Computed values

[DFT (PBEsol)] ZnAl2O4 spinel [Fd-3m], -2.4% uniaxial strain along [001], other dimensions held: calculated Eg = 4.03 eV
[PBE+U] rhombohedral Zn11Cd6Eu2 [#166]: cell volume per atom = 19.7 Å3/atom
[MACE-MPA-0 (machine-learned potential)] rhombohedral ScInO3 [#161]: C44 = 70.86 GPa
[optB88-vdW] rhombohedral antimony telluride (Sb2Te3) [#166], +2% equibiaxial strain in (0001), other strain components zero: lowest ω_opt(Γ) (< 0 if imaginary) = 21.60 cm^-1
[rigid-ion Morse (force field)] monoclinic ZnMg5O6 [#12], under biaxial strain of +2.4% in the (001) plane: E_strained − E_unstrained = 10.27 meV atom⁻¹, average in-plane stress (tensile positive) = 6.839 GPa
[rigid-ion Morse (force field)] orthorhombic strontium stannate [#62], [010] axis strained uniaxially by +2%: E_strained − E_unstrained = 3.079 meV atom⁻¹, uniaxial stress (tension positive) = 3.643 GPa
[GFN1-xTB (tight binding)] trigonal AlGa2P3 [#156], under biaxial strain of -1% in the (0001) plane (remark: without LO-TO splitting): maximum zone-center phonon frequency (no LO-TO splitting) = 382 cm^-1
[CHGNet 0.3.0 (machine-learned potential)] monoclinic Co2GeSi [#4]: cell volume per atom = 11.6 Å3/atom